A Cl atom (bonded to Hf; one of 2 alike) of intact adsorbed HfCl4 on bare In0.5Ga0.5As(110) surface (coverage 0.69 × 10¹⁴ cm⁻²) was studied in r2SCAN on r2SCAN+rVV10 geometries (remark: the alloy is an ordered stand-in), where its Cl Bader charge (ground state) equals -0.63 e, its final-state Bader charge of Cl, including the core-hole charge equals 0.04 e and its increase in the adsorbate's Bader electron population with the core hole (an overestimate of the charge transfer) equals 0.26. Chlorine in an interstitial position in iron (Im-3m, No. 229) (ferromagnetic, another low-energy site, Cl coordinated by 5 Fe, 1.47 Å from the nearest ideal Fe lattice site) was studied in RPBE, where its QTAIM atomic charge q(Cl) equals -0.79 e, its volume of the Cl atom's Bader basin equals 12.5 Å3, its magnetic moment on the Cl atom equals 0.01 Bohr magnetons and its change in total magnetic moment relative to the perfect crystal equals -2.0 Bohr magnetons. Within r2SCAN on r2SCAN+rVV10 geometries, a Cl atom (bonded to Si of the surface) of reacted SiCl4 (split into Cl3Si (on Si) and Cl (on Si)) on bare Si(111) reconstructed 2×2 with adatoms and rest atoms (coverage 0.65 × 10¹⁴ cm⁻²) (remark: the real surface's full reconstruction is left out; other products may be lower) is found to have a Cl Bader charge (ground state) of -0.75 e, a final-state Bader charge of Cl, including the core-hole charge of -0.03 e and an increase in the adsorbate's Bader electron population with the core hole (an overestimate of the charge transfer) of 0.25. A Cl atom (bonded to Si, and to Ir of the surface) of intact adsorbed SiH3Cl on (2×2) phase of fcc-site O on Ir(111) at 1/4 ML coverage (coverage 0.98 × 10¹⁴ cm⁻²) was studied in r2SCAN on r2SCAN+rVV10 geometries (remark: at best metastable, as a reacted form is lower), where its Cl Bader charge (ground state) equals -0.66 e, its final-state Bader charge of Cl, including the core-hole charge equals -0.07 e and its increase in the adsorbate's Bader electron population with the core hole (an overestimate of the charge transfer) equals 0.38. a single Cl atom inserted into amorphous Ta75Si25 (in one cell, at the highest saddle of the easiest endless path, with nearby atoms Ta 2.31, Si 2.52, Ta 2.54, Ta 2.68, Ta 2.71 Å away) was studied in r2SCAN (remark: a learned potential made the glass), where its atoms-in-molecules (AIM) net charge on the Cl atom equals -0.93 e, its estimated partial volume per Cl atom equals 20.7 Å3 and its maximum host-atom displacement d_max (found for tantalum) equals 1.72 Å. A Cl atom (bonded to Hf of the surface; accepting an H bond from O; Cl-surface Hf 2.60 Å) of reacted Si2Cl6 (split into Cl4Si2 (on O) and 2 × Cl (on Hf)) on hydroxylated monoclinic HfO2(-111), with 2.3 terminal OH, 2.3 bridging OH and 2.3 H2O per nm² (coverage 0.76 per nm²) was studied in r2SCAN on r2SCAN+rVV10 geometries (remark: other products may be lower), where its Cl Bader charge (ground state) equals -0.68 e, its final-state Bader charge of Cl, including the core-hole charge equals 0.01 e and its increase in the adsorbate's Bader electron population with the core hole (an overestimate of the charge transfer) equals 0.21. Within r2SCAN on r2SCAN+rVV10 geometries, a Cl atom (bonded to Si, and to Ta of the surface; one of 2 alike) of intact adsorbed SiH2Cl2 on clean c-TaN(100) with a distorted structure (coverage 0.65 × 10¹⁴ cm⁻²) (remark: the thin slab distorts; the surface is metastable, as it has a lower form; at best metastable, as a reacted form is lower) is found to have a Cl Bader charge (ground state) of -0.72 e, a final-state Bader charge of Cl, including the core-hole charge of -0.05 e and an increase in the adsorbate's Bader electron population with the core hole (an overestimate of the charge transfer) of 0.37. A Cl atom (bonded to Ta; Cl-Ta 2.22 Å) of intact adsorbed TaCl5 on clean β-Si3N4(0001) slab (coverage 0.67 × 10¹⁴ cm⁻²) was studied in r2SCAN on r2SCAN+rVV10 geometries (remark: the surface is metastable, as it has a lower form; partly dissociated, with a bond stretched by over 18%; less sure, as electrons probably drifted into a level that the hole pulls down), where its final-state Bader charge of Cl, including the core-hole charge equals 0.12 e and its increase in the adsorbate's Bader electron population with the core hole (an overestimate of the charge transfer) equals 0.34.